First-principles data

crystal, space group, case, theory, remark, result
Co4Ni5PtCu2, I4/mmm, -, DFT-HSE06, -, enthalpy of formation -0.13 eV per atom
K2LiScI2Br4, I4/m, -1.5% biaxial strain in the (110) plane, DFT-PBEsol, -, volume per atom 30.3 A^3/atom
PdCoO2 delafossite, -, "+1.5% uniaxial strain along [1-100], other dimensions held", PBEsol+DMFT, -, largest long-lived d-shell local moment in the paramagnetic state 0.091 μB; largest instantaneous d-shell magnetic moment 1.035 μB; quasiparticle mass enhancement factor m*/mb 1.256
B2NP, P3m1, +3% biaxial strain in the (10-10) plane, N12, without LO-TO splitting, highest Γ-point phonon frequency 898 cm⁻¹